Calculated properties

Formula	Space group	Method	Theoretical band gap [eV]
PbEu3N	Pm-3m, no. 221	r2SCAN+rVV10	0.00